First-principles data

## Ru3Y3Ce [R3m, #160]
DFT-r2SCAN results
ruthenium 4d occupation number per atom: 7.4
ruthenium 4d band centre (filled states only, Fermi level at zero): -2.12 eV